[r2SCAN on rescaled PBEsol geometries] cubic iron (space group Im-3m), cleavage along a (100) plane doped with Si at Fe sites, silicon sheet concentration 3.22/nm², equivalent to 1 in every 4 primitive planar cells, neutral supercell, split at an interlayer distance of 1.39 Å (remark: the same calculation in PBEsol missed its lab check): change in relaxed work of separation per Si atom (bulk-to-surface segregation energy, negative if embrittling) = -0.18 eV, change in relaxed work of separation ΔW_sep/W_sep,0 relative to the pure crystal = -1.9 %